Calculated properties

compound	space group	system	functional	result
cubic La3Cu3Sb4	I-43d, #220	temperature: 300, bands: hse06, carriers: electrons, doping: 19	AMSET without the carriers' screening of phonons (r2SCAN's bands fitted to HSE06's, with spin-orbit coupling)	electron mobility at 300 K (AMSET) 587 cm2/V·s; AMSET electron mobility along the second-best axis at 300 K 587 cm2/V·s; fraction of electron scattering due to polar phonons in the pure crystal at 300 K 97 %; 1/τ_POP (electrons, pure crystal, 300 K) 11.6 per ps; electron drift mobility μ computed using AMSET at a carrier density of 10¹⁹ cm⁻³ and 300 K 405 cm2/V·s; electron conductivity σn at 300 K (10¹⁹ electrons/cm³, AMSET) 649 S/cm
cubic Ca6Sn2NH	Fm-3m, #225	temperature: 600, doping: 19	scattering in proportion to the density of states in r2SCAN with spin-orbit coupling	thermoelectric power for 10¹⁹ electrons/cm³ at 600 K in the DOS scattering model -222 uV/K; Seebeck coefficient at 600 K and a hole concentration of 10¹⁹ cm⁻³ (scattering rate proportional to the DOS) 322 uV/K
BeHfSiO5	P1	-	hybrid DFT (HSE06)	calculated minimum direct energy gap 6.53 eV; calculated SOC-corrected band gap 6.39 eV
Ag3Cd3Ga4Te10	R32	-	r2SCAN+rVV10	volume 30 Å^3/atom